Calculated properties

[r2SCAN + Kubo-Greenwood on PBEsol geometries] Ti36Si54O10 in the amorphous state, prepared by melt quenching, static atoms (remark: this method missed its lab check on glasses; glasses richer in Si come out far too low; not fully relaxed; a learned potential made the glass): residual resistivity = 196 μΩ cm
[r2SCAN+rVV10//rev-vdW-DF2] SiH3CH3* dissociating to CH3* + SiH3* on Ni/Si-terminated NiSi(111) carrying 0.6 preadsorbed iPr-dad per square nanometre, 1.54 nm² cell, iPr-dad: 1,4-diisopropyl-1,4-diazabutadiene (remark: not checked against measurements; an adsorbed state may be short-lived): reaction energy (each species adsorbed separately) = -1.41 eV
[HSE06 hybrid DFT] 4H-silicon carbide, Mg-vacancy pair (Mg_Si–V_Si), at the h site of Si and the k site of Si, spin moment 2 μB in charge state -2 and 3 μB in charge state -3 (remark: the same atoms are lower as another defect; the spin is unsure; may be a broken-symmetry spin state; the pair isn't bound at some charges; such barriers missed their lab check, and real ones can be far lower): classical capture barrier from the configuration-coordinate curves (electron capture at charge -2) = 0.56 eV, Marcus capture barrier (electron capture at charge -2) = 0.57 eV
[ωB97M-V/SMD//B3LYP-D4] wet-etch step cleaving the Si-H bond of SiH2(GeH3)-H (SiGe cluster model) with F⁻ and NH4⁺ in water, associative mechanism, 3 additional explicit waters, preformed etchant complex at 1 mol/L (remark: this method missed its lab check): Gibbs energy of the reactant complex relative to the separated reactants (25 °C) = 33.5 kJ/mol, Gibbs energy of the first transition state relative to the separated reactants (Si-F forms, 25 °C) = 66.1 kJ/mol, Gibbs energy of the intermediate relative to the separated reactants (adduct, 25 °C) = 45.8 kJ/mol, Gibbs energy of the second transition state relative to the separated reactants (Si-H breaks and H transfer, 25 °C) = 95.0 kJ/mol, Gibbs energy of the product complex relative to the separated reactants (25 °C) = -22.5 kJ/mol
[rev-vdW-DF2//r2SCAN+rVV10] clean anatase TiO2(101), reaction Ti(CF3COO)3* + CF3COOH(g) → Ti(CF3COO)4* + H* (on O) at a top Ti atom (originally bonded to 5 O), surface area of 1.55 nm² per cell (remark: not checked against measurements; a state may be metastable; the last uptake includes an O atom's return to its site): reaction energy of the ligand's uptake = -1.41 eV
[PBEsol on HSE06 geometries] gallium nitride, Hg substituting for Ga, charge 0, spin 1/2, about Cs symmetry, nucleus: Hg with 4 N at 2.17 to 2.32 Å, part of the defect, 2.32 Å from the atom with the most spin (remark: the isotropic part lacks core polarization): isotropic ¹⁹⁹Hg hyperfine coupling a = -353 MHz, axial ¹⁹⁹Hg hyperfine coupling b (A∥ = a + 2b) = 71.1 MHz
[HSE06-D3(BJ) on r2SCAN+rVV10 geometries] bilayer of α-In2Se3-type In2S3 (fourfold side down) on α-In2Se3-type In2S3 (fourfold side up) in AcBbA AbBcA stacking, biaxial strain of +2%, stacking sequence read from the bottom up, capital letters denote anions (remark: not checked against measurements; a layer's own planes slip at some shifts, so it may keep its form only by symmetry; sensitive to the layer spacing, which this method didn't relax): energy relative to AcBbA BcCaB stacking = 144.11 meV per unit cell
[ωB97M-V/SMD//B3LYP-D4] aqueous cleavage of the Si-O bond of Si(OH)2-O in the ring Si(OH)2O(SiH2O)4 (a cluster model of SiO2) by HF with H3PO4, associative mechanism, 3 additional explicit waters, preformed etchant complex at 1 mol/L (remark: this method missed its lab check): Gibbs energy of the reactant complex relative to the separated reactants (25 °C) = 9.9 kJ/mol, Gibbs energy of the first transition state relative to the separated reactants (Si-F forms and H transfer, 25 °C) = 44.4 kJ/mol, Gibbs energy of the first intermediate relative to the separated reactants (adduct, 25 °C) = 28.8 kJ/mol, Gibbs energy of the second intermediate relative to the separated reactants (adduct, 25 °C) = 28.7 kJ/mol, Gibbs energy of the third transition state relative to the separated reactants (Si-O breaks, 25 °C) = 31.7 kJ/mol, Gibbs energy of the product complex relative to the separated reactants (25 °C) = 10.6 kJ/mol
[G0W0@ωB97X-D3(BJ)//ωB97X-D3(BJ)] gaseous AlMe2F, name: fluorodimethylaluminium: binding energy of occupied level 1 (counted from the highest, with levels of like energy grouped) = 10.6 eV
[HSE06 on r2SCAN+rVV10 geometries] rock salt AlN with Be on 25% of the cation sites and Sn on 25% of the cation sites, stress-free, one quasi-random Al24Be12Sn12N48 cell (remark: this method missed its lab check): theoretical band gap (counting any defect levels) = 3.58 eV
[LAK on r2SCAN geometries] a-InGaZnO4 model prepared by cooling at 270 K/ps, O atom (bonded to 2 Ga and 1 Zn; 2.99 Å from the defect) at an O vacancy with one H 3.5 Å away (charge -1; as H on metal; the missing O was bonded to 1 In and 3 Zn; the metals nearest to the vacant site are In at 1.6 Å, In at 1.8 Å, Zn at 2.0 Å, Zn at 3.6 Å and In at 3.9 Å) (remark: such values missed their lab check; a learned potential made the glass; metals trap two of the electrons, and in HSE06 such forms are almost never as stable as charge +1; includes a lasting rearrangement of the glass): quadrupole coupling C_Q of ¹⁷O = -2.94 MHz
[DFT-LDA] lithium-substituted zincblende ZnO with a cation-site dopant fraction of 4.17% balanced by vacancies at 2.08% of the oxygen positions, fully relaxed Zn46Li2O47 supercell, one special quasi-random structure (remark: not checked against measurements): lattice constant a = 4.494 Å